Calculated properties

compound & symmetry & system & observed & functional & remark & mean electron mass [m_e] \\
\hline
2H-SiC & - & (0001)-plane biaxial strain: +0.75% & unstrained SiC (alpha, wurtzite, P63mc): electron mass 0.6 m_e (300 K) & PBE & - & 0.36 \\
SrYGaO4 & I4mm & at 4 GPa & - & LDA & - & 0.57 \\
Sc₂O₂S & I4/mmm & - & - & RPBE & - & 5.00 \\
TiPbO₃ & Pm3̄m & - & - & PBE & doubtful & 0.70 \\
Au₃KS₂ & C2/m & +0.75% [001] uniaxial strain & - & PBE & doubtful: it relaxed to a cell whose proportions differ from the given one's by over 8% & 0.37 \\
HfSi₂O₆ & C2 & under biaxial strain of +1.6% in the (001) plane, other dimensions fixed & - & PBE & - & 0.58 \\
SnTiSr₂O₆ & P4/mmm & - & - & PBE+U & - & 0.32 \\
In₂PbO₄ & Cc & - & - & PW91 & doubtful & 0.96 \\
Sn₂SrCaO₆ & P4/mmm & - & - & PBE & - & 0.19 \\
CsRbHfF6 & P3m1 & - & - & optB88-vdW & - & 0.59 \\
SnHfO₄ & P4̄2₁m & - & - & PBE & - & 0.38 \\
ZnMgSi₂N₄ & Pc & P = 20 GPa & - & AM05 & - & 0.40 \\
Ti₂PbCaO₆ & I4mm & - & - & mBJ & doubtful & 1.17 \\
GeSiO₄ & Cmmm & +3% [100] uniaxial strain & - & r2SCAN & - & 0.35 \\
MgS & P6₃mc & - & - & PBE & - & 0.26 \\
Zn₃Cd₂SeTe₄ & R3m & -0.8% [11̄00] uniaxial strain & - & PBEsol & - & 0.07 \\
Ge2N2O & Cmc21 & -1.5% uniaxial strain along [001] & - & PBEsol & - & 0.32 \\
Sn₂SiS₄ & P2₁/c & - & - & r2SCAN & - & 0.77 \\
PbHfSiGeO₈ & Imm2 & - & - & PBEsol & - & 0.22 \\
ZrO₂ & Pca2₁ & under biaxial strain of -3% in the (001) plane, other dimensions fixed & - & WC & - & 1.05 \\
In₄P₂AsSb & P4̄m2 & P = 8 GPa & - & PBEsol & doubtful: the gap is so narrow that the bands may be inverted & 0.03 \\
Al₂B₄N₅P & Amm2 & - & - & PBE+D3(BJ) & - & 0.46 \\
Ga₂InAlO₆ & P3̄m1 & (101̄0)-plane biaxial strain: +0.75% & - & PBEsol & - & 0.22 \\
GeSi₂O₆ & C222 & - & - & PBEsol & - & 0.55 \\